Crystal	Space group	System	Method	Remark	DOS near E$_F$ (about ±0.2 eV) [states/eV per atom]
Ti2ZrMoSi4	Pm	-2% uniaxial strain along [001]	PW91	doubtful: the cell may not be fully relaxed	0.585